First-principles data

Q: What does r2SCAN meta-GGA give for Co3PtAl4 [#229]?
A: The magnetization M is 0.24 Bohr magnetons per atom.

Task: estimate the DFT (PBEsol) result for In substituting for Ge (next to 4 Sn) in Sn5Ge7 [P3] (1 in 21).
Answer: electronic density of states near the Fermi level (within about 0.4 eV) 0.156 states/eV per atom